DFT results

Within SevenNet-l3i5 (machine-learned potential), PtAuIn4 (space group R-3m, #166) is found to have a formation energy from the elements of -0.38 eV atom⁻¹.